Calculated properties

| Compound | Space group | Method | Energy of mixing ΔE_mix (reference states: PbGe2 and PbSi2, both in space group P-6m2) [meV atom⁻¹] |
|---|---|---|---|
| Ge3 Pb4 Si5 | P3m1, No. 156 | DFT (PBE) | 18.32 |